appearance of O⁺ from gaseous BOI under electron impact (co-products: BI + 2 e⁻) by B2GP-PLYP-D3(BJ)//ωB97X-D3(BJ) (remark: not checked against measurements) => minimum energy thermochemically required for the reaction at 0 K 22.24 eV
dissociative electron attachment to gas-phase AlHCl yielding AlCl⁻ + H by ωB97M-V//ωB97X-D3(BJ) (remark: not checked against measurements) => minimum energy thermochemically required for the reaction at 0 K 1.33 eV
dissociative ionization of gas-phase SeO₂Br by electron impact to give SeOBr⁺ + O + 2e⁻ by PBE0-D3(BJ)//ωB97X-D3(BJ) (remark: not checked against measurements) => minimum energy thermochemically required for the reaction at 0 K 11.87 eV
the gas-phase dissociative ionization e⁻ + AlMe(NiPr2) → AlMe⁺ + NiPr2 + 2 e⁻ by B2GP-PLYP-D3(BJ)//ωB97X-D3(BJ) (remark: not checked against measurements) => minimum energy thermochemically required for the reaction at 0 K 10.04 eV